Simulation summary

| crystal | symmetry | case | method | remark | result |
|---|---|---|---|---|---|
| monoclinic ordered GaTe0.25Se0.75 | Cm | +2.4% strain along the [010] axis, no transverse cell relaxation | PET-OMat-S+D3(BJ) (machine-learned potential) | - | E(ε) − E(0) 3.854 meV atom⁻¹; uniaxial stress (tension positive) 1.914 GPa |
| cubic W3Pb | Pm-3n | under biaxial strain of +1.5% in the (111) plane | PET-OMat-S (machine-learned potential) | - | E(ε) − E(0) 5.023 meV atom⁻¹; avg. in-plane stress (+ = tension) 3.000 GPa |
| trigonal Eu2H3Cl | P-3m1 | under biaxial strain of +2.4% in the (0001) plane | DFT-HSE06 | doubtful: the result may have an error that comes from the set-up or the analysis | E(ε) − E(0) 3.469 meV atom⁻¹ |
| Ag9Cu | P4/m | +3% biaxial strain in the (100) plane, other dimensions held | EAM (force field) | - | E(ε) − E(0) 20.03 meV atom⁻¹; avg. in-plane stress (+ = tension) 5.862 GPa |
| cubic Li2PtH6 | Fm-3m | +2% strain along the [110] axis, no transverse cell relaxation | MACE-MPA-0+D3(BJ) (machine-learned potential) | - | E(ε) − E(0) 0.657 meV atom⁻¹; uniaxial stress (tension positive) 1.269 GPa |
| Pd3Co2In2 | C2/m | +1.5% biaxial strain in the (100) plane | PET-OMat-S (machine-learned potential) | - | E(ε) − E(0) 2.165 meV atom⁻¹; avg. in-plane stress (+ = tension) 1.440 GPa |
| orthorhombic ordered Zr0.5Ti0.5O2 | Pmmm | -1.2% [010] uniaxial strain | rigid-ion Morse (force field) | - | E(ε) − E(0) 2.432 meV atom⁻¹; uniaxial stress (tension positive) -5.608 GPa |
| tetragonal Ba2CoAuN | P4/mmm | under biaxial strain of -0.5% in the (001) plane | PET-OMat-S (machine-learned potential) | - | E(ε) − E(0) 0.493 meV atom⁻¹; avg. in-plane stress (+ = tension) -0.658 GPa |
| cubic Rb2AgLaCl6 | Fm-3m | under biaxial strain of -1.5% in the (110) plane | DFT-r2SCAN | - | E(ε) − E(0) 1.630 meV atom⁻¹; avg. in-plane stress (+ = tension) -0.501 GPa |
| N-Nb2O5 | - | under biaxial strain of -1.2% in the (001) plane | r2SCAN+rVV10 | - | E(ε) − E(0) 4.962 meV atom⁻¹; avg. in-plane stress (+ = tension) -4.720 GPa |
| D022 NbPd3 | I4/mmm | under biaxial strain of -1.5% in the (110) plane | PET-OMAD-S (machine-learned potential) | - | E(ε) − E(0) 7.876 meV atom⁻¹; avg. in-plane stress (+ = tension) -5.707 GPa |
| orthorhombic Ga4AlInN6 | Cmmm | -0.8% [001] uniaxial strain | DFT-PBEsol | - | E(ε) − E(0) 0.487 meV atom⁻¹; uniaxial stress (tension positive) -2.017 GPa |